Calculated properties

| Compound | Symmetry | System | Functional | Remark | Result |
|---|---|---|---|---|---|
| Cu3Al | Pmmn | (001) surface | the study of adsorption in HSE06+D4 (starting from r2SCAN's structures) | - | HSE06-D4 E_ad of H -0.42 eV; adsorption energy E_ads of CO calculated using HSE06 with the D4 dispersion correction -0.81 eV; E_ads(H) − E_ads(CO) (HSE06+D4) 0.39 eV |
| NiCuAl3(10-12) | P-3m1 | - | the study of adsorption in HSE06+D4 (starting from r2SCAN's structures) | - | HSE06-D4 E_ad of H -0.31 eV |
| Sc4GeP2Se(001) | P4/mmm | - | the study of adsorption in HSE06+D4 (starting from r2SCAN's structures) | - | HSE06-D4 E_ad of H -0.02 eV |
| Ti3TaC4(100) | Pm-3m | - | the study of adsorption in HSE06+D4 (starting from r2SCAN's structures) | - | HSE06-D4 E_ad of H -0.39 eV |
| LiZrTiTaC2S2(0001) | R3m | - | the study of adsorption in HSE06+D4 (starting from r2SCAN's structures) | on one of two sides that nearly tie | HSE06-D4 E_ad of H 0.90 eV |
| NiP(130) | Cmcm | - | the study of adsorption in HSE06+D4 (starting from r2SCAN's structures) | - | HSE06-D4 E_ad of H -0.67 eV; HSE06-D4 E_ad of S -0.69 eV; hydrogen adsorption energy minus sulfur adsorption energy using HSE06 with the D4 dispersion correction 0.02 eV |
| B2 RhGa(110) | Pm-3m | - | the study of adsorption in HSE06+D4 (starting from r2SCAN's structures) | - | HSE06-D4 E_ad of H -0.39 eV |
| Nb6ZnC3Sb2(001) | Cmcm | - | the study of adsorption in HSE06+D4 (starting from r2SCAN's structures) | - | HSE06-D4 E_ad of H -1.19 eV |
| Co3CuGa4(110) | Im-3m | - | the study of adsorption in HSE06+D4 (starting from r2SCAN+rVV10's structures) | - | HSE06-D4 E_ad of H 0.01 eV |
| alpha-Pt2Si(101) | - | - | the study of adsorption in HSE06+D4 (starting from r2SCAN's structures) | - | HSE06-D4 E_ad of H -0.02 eV; HSE06-D4 E_ad of S -0.66 eV; hydrogen adsorption energy minus sulfur adsorption energy using HSE06 with the D4 dispersion correction 0.64 eV |
| cubic BAs(110) | - | slab: large | the study of adsorption in HSE06+D4 (starting from r2SCAN's structures) | - | HSE06-D4 E_ad of H -0.51 eV |
| ordered In0.5Al0.5N(100) | Pna2_1 | slab: large | the study of adsorption in HSE06+D4 (starting from r2SCAN's structures) | - | HSE06-D4 E_ad of H -1.44 eV |
| CrB-type HfNi(010) | - | - | the study of adsorption in HSE06+D4 (starting from r2SCAN's structures) | - | HSE06-D4 E_ad of H -1.02 eV; HSE06-D4 E_ad of S -3.28 eV; hydrogen adsorption energy minus sulfur adsorption energy using HSE06 with the D4 dispersion correction 2.26 eV |
| MnP-type RuP(011) | - | - | the study of adsorption in HSE06+D4 (starting from r2SCAN's structures) | - | HSE06-D4 E_ad of H -0.55 eV |
| Ti3TaRu3Cu2(110) | I4mm | - | the study of adsorption in HSE06+D4 (starting from r2SCAN's structures) | - | HSE06-D4 E_ad of H -1.30 eV; adsorption energy E_ads of CO calculated using HSE06 with the D4 dispersion correction -2.35 eV; E_ads(H) − E_ads(CO) (HSE06+D4) 1.06 eV |
| Hf3Mo6C8 | P-31m | (11-22) surface | the study of adsorption in HSE06+D4 (starting from r2SCAN's structures) | - | HSE06-D4 E_ad of H -0.57 eV; HSE06-D4 E_ad of N -0.65 eV; hydrogen adsorption energy minus nitrogen adsorption energy using HSE06 with the D4 dispersion correction 0.08 eV |
| CaPd2Zn4(100) | P4_2/mnm | - | the study of adsorption in HSE06+D4 (starting from r2SCAN's structures) | - | HSE06-D4 E_ad of H -0.31 eV; adsorption energy E_ads of CO calculated using HSE06 with the D4 dispersion correction -0.95 eV; E_ads(H) − E_ads(CO) (HSE06+D4) 0.65 eV |
| chalcopyrite ZnGeP2 | I-42d | (110) surface, slab: large | the study of adsorption in HSE06+D4 (starting from r2SCAN's structures) | - | HSE06-D4 E_ad of H -0.33 eV |
| NaBiSiO5(110) | P-1 | - | the study of adsorption in HSE06+D4 (starting from r2SCAN's structures) | - | HSE06-D4 E_ad of H -2.93 eV |
| PbHfO4(010) | P2/c | - | the study of adsorption in HSE06+D4 (starting from r2SCAN's structures) | - | HSE06-D4 E_ad of H -1.73 eV |
| Zr2Ge2PS(001) | P4/nmm | - | the study of adsorption in HSE06+D4 (starting from r2SCAN's structures) | - | HSE06-D4 E_ad of H 0.79 eV; adsorption energy E_ads of CO calculated using HSE06 with the D4 dispersion correction -0.61 eV; E_ads(H) − E_ads(CO) (HSE06+D4) 1.40 eV |
| NaNbN2(101) | I-42d | - | the study of adsorption in HSE06+D4 (starting from r2SCAN's structures) | - | HSE06-D4 E_ad of H -2.24 eV |
| Ni10Ir5OsTe32(001) | C2/m | - | the study of adsorption in HSE06+D4 (starting from r2SCAN's structures) | - | HSE06-D4 E_ad of H -0.26 eV; HSE06-D4 E_ad of S 0.22 eV; hydrogen adsorption energy minus sulfur adsorption energy using HSE06 with the D4 dispersion correction -0.47 eV |
| HfGe | Cmcm | (001) surface | the study of adsorption in HSE06+D4 (starting from r2SCAN's structures) | - | HSE06-D4 E_ad of H -0.65 eV; HSE06-D4 E_ad of N -1.61 eV; hydrogen adsorption energy minus nitrogen adsorption energy using HSE06 with the D4 dispersion correction 0.96 eV |
| ScPt9In4(0001) | P6_3/mmc | - | the study of adsorption in HSE06+D4 (starting from r2SCAN's structures) | - | HSE06-D4 E_ad of H -0.82 eV; HSE06-D4 E_ad of S -1.80 eV; hydrogen adsorption energy minus sulfur adsorption energy using HSE06 with the D4 dispersion correction 0.98 eV |
| Ba4Ag2O(011) | P2_1/m | - | the study of adsorption in HSE06+D4 (starting from r2SCAN's structures) | - | HSE06-D4 E_ad of H -0.67 eV; adsorption energy E_ads of CO calculated using HSE06 with the D4 dispersion correction -0.82 eV; E_ads(H) − E_ads(CO) (HSE06+D4) 0.15 eV |
| CuInGeSe4(100) | I-4 | - | the study of adsorption in HSE06+D4 (starting from r2SCAN+rVV10's structures) | - | HSE06-D4 E_ad of H 0.50 eV |
| CdIn2GeP4(102) | I-42m | slab: large | the study of adsorption in HSE06+D4 (starting from r2SCAN+rVV10's structures) | - | HSE06-D4 E_ad of H -0.31 eV |
| Ba21OSe6S8F12 | P-31m | (2-1-14) surface | the study of adsorption in HSE06+D4 (starting from r2SCAN's structures) | at this coverage | HSE06-D4 E_ad of H 0.02 eV |
| ZnIn2S4(100) | I-4 | - | the study of adsorption in HSE06+D4 (starting from r2SCAN+rVV10's structures) | - | HSE06-D4 E_ad of H 0.02 eV |
| BeZn2Si3As6(110) | I-42d | slab: large | the study of adsorption in HSE06+D4 (starting from r2SCAN's structures) | - | HSE06-D4 E_ad of H -0.01 eV |
| Y3FeO6(110) | Cmc2_1 | slab: large | the study of adsorption in HSE06+D4 (starting from r2SCAN's structures) | - | HSE06-D4 E_ad of H -0.29 eV |